{"formula": "low-density amorphous structure of InGaZnO4 at 5.24 grams per cubic centimetre", "case": "O atom (bonded to 2 In, 1 Ga and 1 Zn; 2.70 Å from the defect) at interstitial H (charge -1; as a hydroxyl; nearest metals Ga at 2.4 Å, Zn at 2.5 Å, Zn at 2.5 Å, In at 2.6 Å and In at 3.1 Å)", "xc": "r²SCAN", "remark": "such values missed their lab check; a learned potential made the glass; metals trap two of the electrons, and in HSE06 such forms are almost never as stable as charge +1; includes a lasting rearrangement of the glass", "nuclear quadrupole coupling constant C_Q of ¹⁷O [MHz]": -3.20, "EFG asymmetry parameter η": 0.34}
{"formula": "amorphous mixed oxide of indium, gallium and zinc in the atomic proportions 4:2:3", "case": "O atom (bonded to 3 In and 1 Zn; 3.32 Å from the defect) at interstitial H (charge -1; as H on metal; nearest metals Zn at 1.6 Å, In at 2.1 Å, In at 2.9 Å, In at 3.0 Å and In at 3.1 Å)", "xc": "LAK on r2SCAN geometries", "remark": "such values missed their lab check; a learned potential made the glass; usually not the lowest form at this charge", "nuclear quadrupole coupling constant C_Q of ¹⁷O [MHz]": 2.15}